| Crystal | System | Functional | Total magnetization of the cell [μ_B] | Maximum local spin moment [μ_B] |
|---|---|---|---|---|
| defect chalcopyrite Ga2ZnS4 | Sb atom occupying a Zn lattice site (Sb_Zn), site fraction 1/5 | PBEsol+D3 | 1 | 0.503 |